r2SCAN predicts that the complex formed by beryllium at the gallium position and an arsenic antisite on the gallium site (BeGa–AsGa) in gallium arsenide (charge +1, atom: As with 4 As at 2.48 to 2.49 Å, part of the defect) has a QTAIM atomic charge of As in the ground state of 0.06 e and a Bader charge difference Δq of As (defective minus pristine crystal) of 0.73 e.
RPBE predicts that a single Cu adatom on Al(111) with Sn in a quarter of its top layer (remark: not checked against measurements; the adatom is metastable, as it's lower once it enters or rearranges the surface; the added element's arrangement is assumed) has an adatom migration barrier for hopping in the most favourable direction of 0.535 eV and a surface exchange barrier of 0.373 eV.
DD-RSH-CAM predicts that hafnium at the zinc position (HfZn) in MgSe8Zn7 in No. 216 (atomically ordered alloy, substitution at the 4b Wyckoff site, 4 neighbouring Se atoms, average site–Se distance 2.47 Å) (remark: a lower state may be missing) has a zero-phonon line for hole capture in charge state +1 of 2.03 eV, a relaxation energy for hole capture in charge state +1 of 0.31 eV, a mean phonon energy E_ph for capture of a hole by the +1 charge state of 26 meV, a lower bound to the Huang-Rhys S factor for hole capture at a centre in charge state +1 of 11.8, a classical barrier for nonradiative hole capture in charge state +1 of 2.42 eV and a PL band maximum ħω_max for radiative capture of a VBM hole in charge state +1 of 1.72 eV.
DD-PBE0 on HSE06 geometries predicts that the complex formed by zirconium at the lanthanum position and nitrogen at the oxygen position (ZrLa–NO) in A-lanthanum oxide (charge +1, spin 1/2, on the O site with 6 La at a mean 2.73 Å, about C1 symmetry, nucleus: O with 4 La at 2.36 to 2.50 Å, 4.87 Å from the atom with the most spin) (remark: this charge is never the stable one) has an isotropic ¹⁷O hyperfine constant A_iso of -4.75 MHz, an anisotropic ¹⁷O hyperfine coupling constant b (A∥ = a + 2b) of -2.13 MHz, a ¹⁷O quadrupolar coupling constant C_Q of -0.73 MHz and a site spin magnetisation (Voronoi-cell integration) of 0.012 electrons.
r2SCAN molecular dynamics predicts that the aluminum recoil atom in aluminum arsenide in No. 216 (PKA bonded to 4 As, 144-atom supercell, T = 0 K, recoil about 3° off [111] and 3° from the direction to a bonded neighbor, impact parameter 0.1 Å with the As atom 2.5 Å ahead, single trajectory at a PKA energy of 24.8 eV) has an excess potential energy over the defect-free crystal at t = 37.09 fs of 6.03 eV, an excess potential energy over the defect-free crystal at t = 54.31 fs of 10.43 eV, an excess potential energy over the defect-free crystal at t = 81.99 fs of 15.35 eV, an excess potential energy over the defect-free crystal at t = 122.46 fs of 18.32 eV, an excess potential energy over the defect-free crystal at t = 180.34 fs of 18.15 eV and an excess potential energy over the defect-free crystal at t = 272.87 fs of 17.53 eV.
r2SCAN gives the complex formed by oxygen at an interstitial site and phosphorus at the germanium position (O_i–P_Ge) in zinc blende GeSi in No. 216 (an ordered alloy, charge +1, Cs symmetry, atom: the defect's P, with 4 Si and 1 O as neighbours) an on-site force constant along the stiffest axis (all other atoms fixed) of 15.7 eV/Å², a middle eigenvalue of the on-site force-constant matrix with all other atoms held fixed of 12.2 eV/Å² and an on-site IFC (softest axis, other atoms fixed) of 11.1 eV/Å².
PBEsol ΔSCF on r2SCAN geometries gives the complex formed by tantalum at the zirconium position and silicon at the zirconium position (TaZr–SiZr) in m-zirconia (charge -1, atom: Si with 3 O at 1.74 to 1.79 Å, part of the defect) (remark: such values missed their lab check; the frozen core may make Si's shifts 10 to 20% too large) a Si 2p XPS chemical shift vs. Si on the Zr site (q = 0) of -2.72 eV.
LAK on r2SCAN geometries predicts that an O atom (bonded to 1 Ga and 3 Zn; 2.82 Å from the defect) at an O vacancy (charge +2; the missing O was bonded to 1 Ga and 2 Zn; nearest metals Zn at 2.0 Å, Zn at 2.7 Å, Ga at 2.7 Å, Zn at 2.8 Å and Zn at 3.0 Å) in amorphous GaZnO_x (Ga/Zn = 1/5) (remark: such values missed their lab check; a learned potential made the glass; includes a lasting rearrangement of the glass) has a ¹⁷O QCC (C_Q) of -3.28 MHz.